rev-vdW-DF2//r2SCAN+rVV10 gives the removal of one surface atom as SiBr(g) on Si(110) with top-site H termination (one H per top Si atom) and 7.2 Br per nm² substituted for H (A = 1.25 nm² per surface cell) (remark: not checked against measurements; a rebuilt layer, which a real surface needn't reach; an upper bound) a removal energy (at the easiest site found, with any ligands taken from the surface) of 5.22 eV.
RPBE//r2SCAN+rVV10 gives the removal of one surface atom as Al(g) on Al(111) surface carrying 1.2 adsorbed nitrogen atoms per nm², with no termination before adsorption (A = 0.83 nm² per surface cell) (remark: not checked against measurements; a rebuilt layer, which a real surface needn't reach; an upper bound) a removal energy (at the easiest site found, with any ligands taken from the surface) of 3.79 eV.
RPBE//r2SCAN+rVV10 gives the removal of one surface atom as SiF4(g) on initially bare Si0.5Ge0.5(100), with buckled dimers (p(2×2)), after adsorbing 6.5 F per nm² (A = 1.23 nm² per surface cell) (remark: not checked against measurements; a rebuilt layer, which a real surface needn't reach; an upper bound; one random arrangement of the alloy) a removal energy (at the easiest site found, with any ligands taken from the surface) of 0.90 eV.
rev-vdW-DF2//r2SCAN+rVV10 gives the removal of one surface atom as Cu(g) on Cu(100) surface carrying 3.9 adsorbed iodine atoms per nm², with no termination before adsorption (A = 1.01 nm² per surface cell) (remark: not checked against measurements; an upper bound) a removal energy (at the easiest site found, with any ligands taken from the surface) of 4.02 eV.
HSE06//r2SCAN+rVV10 predicts that the removal of one surface atom as GeCl2(g) on initially bare Ge(100), with buckled dimers (p(2×2)), after adsorbing 1.6 HCl per nm² (1.28 nm² cell) (remark: not checked against measurements; an upper bound) has a removal energy (at the easiest site found, with any ligands taken from the surface) of 3.57 eV.
rev-vdW-DF2//r2SCAN+rVV10 gives the removal of one surface atom as AgCl(g) on initially bare Ag(111), after adsorbing 13.9 Cl per nm² (0.86 nm² cell) (remark: not checked against measurements; a rebuilt layer, which a real surface needn't reach; an upper bound) a removal energy (at the easiest site found, with any ligands taken from the surface) of 2.40 eV.
HSE06//r2SCAN+rVV10 predicts that the removal of one surface atom as H2O(g) on initially bare α-Al2O3(0001), after adsorbing 5.1 HBr per nm² (1.37 nm² cell) (remark: not checked against measurements; an upper bound) has a removal energy (at the easiest site found, with any ligands taken from the surface) of 2.22 eV.
rev-vdW-DF2//r2SCAN+rVV10 gives the removal of one surface atom as RuO3(g) on Ru(0001) surface carrying 15.9 adsorbed oxygen atoms per nm², with no termination before adsorption (A = 0.76 nm² per surface cell) (remark: not checked against measurements; an upper bound) a removal energy (at the easiest site found, with any ligands taken from the surface) of 5.25 eV.
RPBE//r2SCAN+rVV10 predicts that the removal of one surface atom as H2O(g) on HCl-dosed m-HfO2(-111), initially clean, at an uptake of 10.7 HCl nm⁻² (A = 1.31 nm² per surface cell) (remark: not checked against measurements; a rebuilt layer, which a real surface needn't reach; an upper bound) has a removal energy (at the easiest site found, with any ligands taken from the surface) of 0.55 eV.